Simulation summary

amorphous InGaZnO4, O atom (bonded to 1 In, 1 Ga and 2 Zn; 3.05 Å from the defect) at interstitial H (charge -1; as H on metal; nearest metals Zn at 1.6 Å, In at 1.9 Å, Zn at 2.6 Å, Ga at 3.0 Å and In at 3.3 Å)
functional: r2SCAN
remark: such values missed their lab check; a learned potential made the glass; usually not the lowest form at this charge
nuclear quadrupole coupling constant C_Q of ¹⁷O: -1.25 MHz
quadrupolar asymmetry: 0.68